Calculations on bismuth substituting for aluminum in α-AlF₃ [R3̄c, No. 167] with DFT-HSE06 (remark: spin-orbit coupling matters here, and is left out; the host's gap may be too narrow) yield a transition level above valence band (+1/0) of 2.46 eV and a transition level below conduction band (+1/0) of 8.09 eV.
Calculations on strontium substituting for germanium in rutile GeO₂ [P4₂/mnm, No. 136] with DD-RSH-CAM (remark: a charge may not be stable; the host's gap may be too wide) yield a transition level above valence band (0/-1) of 2.01 eV, a transition level below conduction band (0/-1) of 3.18 eV, a transition level above valence band (-1/-2) of 2.08 eV and a transition level below conduction band (-1/-2) of 3.11 eV.
With HSE06 + a hydrogenic model with r2SCAN's band mass, we obtain for interstitial Li in AlSb [F-43m] (remark: a lower state may be missing; spin-orbit coupling matters here, and is left out; this method missed its lab check) a transition level above valence band (+1/0) of 1.72 eV and a transition level below conduction band (+1/0) of 0.03 eV.
With DD-PBE0 on r2SCAN geometries, we obtain for nickel interstitial in amorphous AlN (mean over cells' lowest sites) (remark: not checked against measurements; a learned potential made the glass) a transition level above valence band (+2/+1) of 1.12 eV and a transition level above valence band (+1/0) of 2.24 eV.
Calculations on neighbouring Cd_B + V_N pair in unsupported monolayer h-BN with r2SCAN+rVV10 (remark: such values missed their lab check) yield a transition level above valence band (+1/0) of -0.51 eV, a transition level relative to the vacuum level (+1/0) of -6.55 eV, a transition level above valence band (0/-1) of 4.26 eV and a transition level relative to the vacuum level (0/-1) of -1.78 eV.
With HISS, we obtain for C on Si's site next to interstitial H in α-quartz SiO2 [P3221] (net spin 1 μB at charge 0 and 0 μB at charge -1, in a metastable form at charge 0) (remark: one charge is never the lowest (negative U); this method missed its lab check) a transition level above valence band (0/-1) of 5.32 eV and a transition level below conduction band (0/-1) of 3.65 eV.
With DD-r2SCAN, we obtain for Fe on Ga's site next to Mg on Ga's site in wurtzite GaN [P63mc] (in its lowest form at each charge) (remark: not checked against measurements) a transition level above valence band (0/-1) of 0.76 eV, a pressure coefficient of the transition level's height above the valence band (0/-1) of 6 meV/GPa and a pressure coefficient of the transition level's depth below the conduction band (0/-1) of 31 meV/GPa.
Calculations on a defect pair of a substitutional selenium dopant and a substitutional tin dopant in diamond cubic Si (in its lowest form at each charge) with DFT-HSE06 yield a transition level above valence band (+1/0) of 0.93 eV, a pressure coefficient of the transition level's height above the valence band (+1/0) of -9 meV/GPa and a pressure coefficient of the transition level's depth below the conduction band (+1/0) of -9 meV/GPa.
With DFT-HSE06, we obtain for a defect pair of tantalum substituting for hafnium and yttrium substituting for hafnium in monoclinic HfO₂ [P2₁/c, No. 14] (in its lowest form at each charge) (remark: not checked against measurements) a transition level above valence band (+1/0) of 0.30 eV, a pressure coefficient of the transition level's height above the valence band (+1/0) of -2 meV/GPa and a pressure coefficient of the transition level's depth below the conduction band (+1/0) of 2 meV/GPa.
Calculations on the Cl_Se–V_Se complex with the vacancy across the layer in free-standing monolayer 2H-MoSe₂ with r2SCAN+rVV10 + spin-orbit coupling (remark: such values missed their lab check) yield a transition level above valence band (+1/0) of 0.37 eV, a transition level below conduction band (+1/0) of 1.09 eV, a transition level relative to the vacuum level (+1/0) of -5.11 eV, a transition level above valence band (0/-1) of 1.32 eV, a transition level below conduction band (0/-1) of 0.14 eV and a transition level relative to the vacuum level (0/-1) of -4.16 eV.
With DD-r2SCAN, we obtain for Cu on Al's site in α-Al2O3 [R-3c] (net spin 2 μB at charge 0 and 1 μB at charge -1) a transition level above valence band (0/-1) of 3.37 eV and a transition level below conduction band (0/-1) of 6.78 eV.
When ZnS (phase not stated) is measured, the defect level above the valence band is 550 meV (for P, acceptor). Calculations on P on Zn's site in zinc-blende ZnS [F-43m] with G0W0 from r2SCAN + r2SCAN relaxation energies (remark: the host's gap may be too narrow; not converged with the cell's size; not checked against measurements) yield a transition level above valence band (+1/0) of 2.13 eV and a transition level above valence band (0/-1) of 2.83 eV.
With DD-RSH-CAM, we obtain for interstitial Zn in GaAl3P4 [P-43m] (an ordered alloy) (remark: a lower state may be missing; the guest may have taken a host atom's site; this method missed its lab check) a transition level above valence band (+2/0) of 1.57 eV and a transition level below conduction band (+2/0) of 0.89 eV.
With DFT-HSE06, we obtain for Nb_In defect in a free-standing InSe monolayer (remark: the defect holds the carrier little better than the perfect sheet does; such values missed their lab check) a transition level above valence band (+2/+1) of -0.16 eV, a transition level below conduction band (+2/+1) of 2.43 eV and a transition level relative to the vacuum level (+2/+1) of -6.60 eV.
Calculations on germanium interstitial in amorphous ZrO₂ (mean over cells' lowest sites) with r2SCAN+rVV10 on r2SCAN geometries (remark: not checked against measurements; a learned potential made the glass; charge or spin leaves the guest in some cells) yield a transition level above valence band (+2/0) of 3.14 eV.
With DFT-HSE06, we obtain for a cobalt interstitial in ordered Mg₀.₅Zn₀.₅O [Pmc2₁, No. 26] (an ordered alloy) (remark: a lower state may be missing; less sure for a partly filled d or f shell; the host's gap may be too narrow; this method missed its lab check) a transition level above valence band (+2/+1) of 2.84 eV and a transition level below conduction band (+2/+1) of 1.03 eV.